## HoCsSe$_{2}$ (R$\bar{3}$m, #166)
PBEsol results
mass per unit volume: 6.064 g/cm3
mean distance to the closest neighbouring atom: 3.028 angstrom
mean separation ⟨d⟩ between holmium and its 6 closest neighbors: 2.858 angstrom

## HfTiIr$_{2}$Ni$_{4}$Ge$_{4}$ (I4mm, #107)
r2SCAN results
mass per unit volume: 11.32 g/cm3
mean distance to the closest neighbouring atom: 2.401 angstrom
lattice parameter a: 5.186 angstrom
cell length c: 12.39 angstrom
mean separation ⟨d⟩ between titanium and its 9 closest neighbors: 2.707 angstrom
mean separation ⟨d⟩ between hafnium and its 9 closest neighbors: 2.756 angstrom

## Hg6Cd2Se3STe4 (Pm)
r2SCAN results
mass per unit volume: 7.174 g/cm3
mean distance to the closest neighbouring atom: 2.694 angstrom
lattice parameter a: 7.773 angstrom
length of lattice vector b: 4.488 angstrom
cell length c: 14.88 angstrom
β angle of the conventional unit cell: 100.1 °

## Cu$_{4}$ZnGe (P$\bar{1}$, #2)
PBEsol results
mass per unit volume: 8.711 g/cm3
mean distance to the closest neighbouring atom: 2.559 angstrom
mean separation ⟨d⟩ between germanium and its 12 closest neighbors: 2.614 angstrom

## AlGa$_{7}$B$_{16}$ (P6/mmm, #191)
r2SCAN results
mass per unit volume: 5.132 g/cm3
mean distance to the closest neighbouring atom: 1.991 angstrom
lattice parameter a: 6.097 angstrom
cell length c: 6.915 angstrom
mean separation ⟨d⟩ between aluminum and its 12 closest neighbors: 2.431 angstrom
mean separation ⟨d⟩ between gallium and its 12 closest neighbors: 2.472 angstrom

## Zr$_{2}$RhCo (Cmcm, #63)
r2SCAN results
mass per unit volume: 8.319 g/cm3
mean distance to the closest neighbouring atom: 2.706 angstrom
lattice parameter a: 3.306 angstrom
length of lattice vector b: 19.48 angstrom
cell length c: 4.269 angstrom
mean separation ⟨d⟩ between rhodium and its 11 closest neighbors: 2.892 angstrom

## HfZr2TiMo2O12 (P1)
PBEsol results
mass per unit volume: 6.808 g/cm3
mean distance to the closest neighbouring atom: 2.029 angstrom
lattice parameter a: 5.179 angstrom
length of lattice vector b: 5.180 angstrom
cell length c: 7.801 angstrom
mean separation ⟨d⟩ between titanium and its 7 closest neighbors: 2.082 angstrom

## MnRuIr$_{4}$ (P2/m, #10)
PBEsol results
mass per unit volume: 18.98 g/cm3
mean distance to the closest neighbouring atom: 2.615 angstrom
lattice parameter a: 4.623 angstrom
length of lattice vector b: 2.678 angstrom
cell length c: 6.538 angstrom
β angle of the conventional unit cell: 90.26 °

## B4Si4Ge4As3P (P2)
r2SCAN results
mass per unit volume: 4.348 g/cm3
mean distance to the closest neighbouring atom: 2.135 angstrom
lattice parameter a: 5.136 angstrom
length of lattice vector b: 10.16 angstrom
cell length c: 5.136 angstrom
β angle of the conventional unit cell: 90.05 °

## orthorhombic Al₆Co₈GaIn (Fmmm, orthorhombic)
r2SCAN results
mass per unit volume: 7.224 g/cm3
mean distance to the closest neighbouring atom: 2.445 angstrom
lattice parameter a: 5.732 angstrom
length of lattice vector b: 8.107 angstrom
cell length c: 16.18 angstrom
mean separation ⟨d⟩ between gallium and its 8 closest neighbors: 2.496 angstrom

## Zr$_{3}$Pd$_{3}$PtAs$_{4}$ (Cm, #8)
HSE06 results
mass per unit volume: 8.134 g/cm3
mean distance to the closest neighbouring atom: 2.605 angstrom
lattice parameter a: 8.622 angstrom
length of lattice vector b: 8.612 angstrom
cell length c: 7.347 angstrom
β angle of the conventional unit cell: 125.5 °

## Zr$_{3}$N (P$\bar{3}$1c, #163)
r2SCAN results
mass per unit volume: 6.485 g/cm3
mean distance to the closest neighbouring atom: 2.266 angstrom
lattice parameter a: 5.729 angstrom
cell length c: 10.37 angstrom
mean separation ⟨d⟩ between nitrogen and its 6 closest neighbors: 2.266 angstrom

## Co$_{2}$Cu$_{3}$AgAl$_{4}$ (Amm2, #38)
PBEsol results
mass per unit volume: 6.510 g/cm3
mean distance to the closest neighbouring atom: 2.570 angstrom
lattice parameter a: 3.818 angstrom
length of lattice vector b: 3.819 angstrom
cell length c: 18.35 angstrom
mean separation ⟨d⟩ between copper and its 12 closest neighbors: 2.615 angstrom

## Mg$_{3}$SnSTe$_{3}$ (Cm, #8)
HSE06 results
mass per unit volume: 4.915 g/cm3
mean distance to the closest neighbouring atom: 2.794 angstrom
lattice parameter a: 13.87 angstrom
length of lattice vector b: 4.132 angstrom
cell length c: 7.273 angstrom
β angle of the conventional unit cell: 100.5 °

## Nb$_{16}$CuPt (Cmmm, #65)
r2SCAN results
mass per unit volume: 9.202 g/cm3
mean distance to the closest neighbouring atom: 2.793 angstrom
lattice parameter a: 9.928 angstrom
length of lattice vector b: 13.80 angstrom
cell length c: 4.598 angstrom
mean separation ⟨d⟩ between platinum and its 8 closest neighbors: 2.822 angstrom

## RhPt$_{4}$ (I4/m, #87)
r2SCAN results
mass per unit volume: 19.53 g/cm3
mean distance to the closest neighbouring atom: 2.759 angstrom
lattice parameter a: 6.194 angstrom
cell length c: 3.915 angstrom
mean separation ⟨d⟩ between platinum and its 12 closest neighbors: 2.771 angstrom

## Co$_{4}$RhNiAl$_{6}$ (Imm2, #44)
PBEsol results
mass per unit volume: 6.617 g/cm3
mean distance to the closest neighbouring atom: 2.450 angstrom
lattice parameter a: 4.049 angstrom
length of lattice vector b: 5.705 angstrom
cell length c: 12.15 angstrom
mean separation ⟨d⟩ between rhodium and its 8 closest neighbors: 2.509 angstrom

## ZrScTi$_{2}$Ni$_{8}$Al$_{4}$ (I4/mmm, #139)
r2SCAN results
mass per unit volume: 6.376 g/cm3
mean distance to the closest neighbouring atom: 2.546 angstrom
lattice parameter a: 5.925 angstrom
cell length c: 12.01 angstrom
mean separation ⟨d⟩ between scandium and its 14 closest neighbors: 2.789 angstrom
mean separation ⟨d⟩ between zirconium and its 14 closest neighbors: 2.780 angstrom

## Ta$_{8}$PdPt (P$\bar{1}$, #2)
r2SCAN results
mass per unit volume: 16.70 g/cm3
mean distance to the closest neighbouring atom: 2.818 angstrom
lattice parameter a: 5.333 angstrom
length of lattice vector b: 5.338 angstrom
cell length c: 6.808 angstrom
mean separation ⟨d⟩ between platinum and its 14 closest neighbors: 3.021 angstrom

## ZnHg$_{3}$Te$_{4}$ (Pmn2$_{1}$, #31)
r2SCAN results
mass per unit volume: 7.263 g/cm3
mean distance to the closest neighbouring atom: 2.723 angstrom
lattice parameter a: 9.113 angstrom
length of lattice vector b: 7.882 angstrom
cell length c: 7.496 angstrom
mean separation ⟨d⟩ between zinc and its 4 closest neighbors: 2.655 angstrom

## Mg$_{2}$ZnCdS$_{3}$Se (P4/mmm, #123)
PBEsol results
mass per unit volume: 4.516 g/cm3
mean distance to the closest neighbouring atom: 2.641 angstrom
lattice parameter a: 5.281 angstrom
cell length c: 5.294 angstrom
mean separation ⟨d⟩ between cadmium and its 6 closest neighbors: 2.643 angstrom
mean separation ⟨d⟩ between zinc and its 6 closest neighbors: 2.643 angstrom

## Be$_{2}$HgZnTe$_{2}$Se$_{2}$ (Cm, #8)
r2SCAN results
mass per unit volume: 5.976 g/cm3
mean distance to the closest neighbouring atom: 2.420 angstrom
lattice parameter a: 28.19 angstrom
length of lattice vector b: 4.057 angstrom
cell length c: 6.994 angstrom
β angle of the conventional unit cell: 104.3 °

## LiCu$_{2}$AgCl$_{4}$ (I$\bar{4}$, #82)
HSE06 results
mass per unit volume: 3.620 g/cm3
mean distance to the closest neighbouring atom: 2.396 angstrom
lattice parameter a: 5.628 angstrom
cell length c: 11.12 angstrom
mean separation ⟨d⟩ between silver and its 4 closest neighbors: 2.600 angstrom
mean separation ⟨d⟩ between copper and its 4 closest neighbors: 2.365 angstrom

## lithium orthotantalate (Li$_{3}$TaO$_{4}$) (I$\bar{4}$3m, #217)
HSE06 results
mass per unit volume: 5.937 g/cm3
mean distance to the closest neighbouring atom: 1.965 angstrom
lattice parameter a: 8.409 angstrom
mean separation ⟨d⟩ between tantalum and its 6 closest neighbors: 2.009 angstrom

## Zn4As5P3 (P1)
r2SCAN results
mass per unit volume: 4.593 g/cm3
mean distance to the closest neighbouring atom: 2.334 angstrom
lattice parameter a: 5.225 angstrom
length of lattice vector b: 5.274 angstrom
cell length c: 9.564 angstrom
mean separation ⟨d⟩ between phosphorus and its 4 closest neighbors: 2.348 angstrom

## Ag$_{6}$SiGeTe$_{8}$ (Pm, #6)
r2SCAN results
mass per unit volume: 5.985 g/cm3
mean distance to the closest neighbouring atom: 2.641 angstrom
lattice parameter a: 7.394 angstrom
length of lattice vector b: 8.634 angstrom
cell length c: 7.688 angstrom
β angle of the conventional unit cell: 90.20 °

## Sr$_{2}$OSe (Cmcm, #63)
HSE06 results
mass per unit volume: 4.391 g/cm3
mean distance to the closest neighbouring atom: 2.598 angstrom
lattice parameter a: 4.124 angstrom
length of lattice vector b: 14.09 angstrom
cell length c: 7.034 angstrom
mean separation ⟨d⟩ between selenium and its 17 closest neighbors: 3.694 angstrom

## triclinic CdRbSbBr₅Cl (P1, triclinic)
r2SCAN results
mass per unit volume: 3.763 g/cm3
mean distance to the closest neighbouring atom: 2.793 angstrom
lattice parameter a: 7.115 angstrom
length of lattice vector b: 7.131 angstrom
cell length c: 7.476 angstrom
mean separation ⟨d⟩ between chlorine and its 2 closest neighbors: 2.663 angstrom

## Y$_{3}$GaCu$_{4}$O$_{8}$ (C2/m, #12)
r2SCAN results
mass per unit volume: 5.229 g/cm3
mean distance to the closest neighbouring atom: 1.912 angstrom
lattice parameter a: 23.50 angstrom
length of lattice vector b: 3.412 angstrom
cell length c: 5.877 angstrom
β angle of the conventional unit cell: 104.4 °

## Fr$_{2}$NaAgS$_{2}$ (C2/m, #12)
r2SCAN results
mass per unit volume: 4.949 g/cm3
mean distance to the closest neighbouring atom: 2.819 angstrom
mean separation ⟨d⟩ between silver and its 2 closest neighbors: 2.364 angstrom
mean separation ⟨d⟩ between sodium and its 2 closest neighbors: 2.620 angstrom

## SrCaPd$_{6}$Ga (Cm, #8)
r2SCAN results
mass per unit volume: 8.297 g/cm3
mean distance to the closest neighbouring atom: 2.610 angstrom
lattice parameter a: 9.844 angstrom
length of lattice vector b: 5.728 angstrom
cell length c: 6.140 angstrom
β angle of the conventional unit cell: 104.9 °

## Ti2Se5S (Pm)
HSE06+D3 results
mass per unit volume: 5.156 g/cm3
mean distance to the closest neighbouring atom: 2.393 angstrom
lattice parameter a: 5.211 angstrom
length of lattice vector b: 3.509 angstrom
cell length c: 9.283 angstrom
β angle of the conventional unit cell: 97.43 °